DFT results

ordered K0.75Li0.25Ge in #62 was studied in r²SCANh, where its r²SCANh bandgap Eg equals 1.96 eV.